First-principles data

We ran r2SCAN meta-GGA on an O atom (bonded to 4 In at 2.05 to 2.20 Å) in indium zinc oxide (amorphous, 5 In per 1 Zn) (defect-free, melt-quenched sample 5) (remark: such values missed their lab check; a learned potential made the glass) and found that its oxygen-17 quadrupolar coupling C_Q is 2.83 MHz and its asymmetry parameter η of the electric field gradient tensor is 0.55.

When an O atom (bonded to 3 In and 1 Zn; 3.97 Å from the defect) at interstitial H (charge -1; as a hydroxyl; nearest metals Zn at 2.4 Å, In at 2.7 Å, In at 2.8 Å, In at 2.8 Å and Ga at 3.4 Å) in amorphous oxide with a metal composition of In:Ga:Zn = 4:2:3 is calculated with LAK on r2SCAN geometries (remark: such values missed their lab check; a learned potential made the glass; it may ionize in a larger cell; metals trap two of the electrons, and in HSE06 such forms are almost never as stable as charge +1; includes a lasting rearrangement of the glass; the sign means little, as η is near 1), the oxygen-17 quadrupolar coupling C_Q is -1.49 MHz.

When an O atom (bonded to 2 In and 2 Zn at 2.04 to 2.13 Å) in amorphous In-Ga-Zn oxide (In:Ga:Zn = 2:1:2) (defect-free, quenched sample 5) is calculated with r2SCAN meta-GGA (remark: such values missed their lab check; a learned potential made the glass), the oxygen-17 quadrupolar coupling C_Q is -2.41 MHz and the asymmetry parameter η of the electric field gradient tensor is 0.45.

We ran LAK on r2SCAN geometries on an O atom (bonded to 1 In and 2 Ga; 2.91 Å from the defect) at an O vacancy (charge +2; the missing O was bonded to 2 Ga; nearest metals Ga at 1.9 Å, Ga at 2.7 Å, Ga at 2.8 Å, In at 2.8 Å and Ga at 3.1 Å) in indium gallium oxide (amorphous, 1 In per 2 Ga) (remark: such values missed their lab check; a learned potential made the glass) and found that its oxygen-17 quadrupolar coupling C_Q is 4.62 MHz.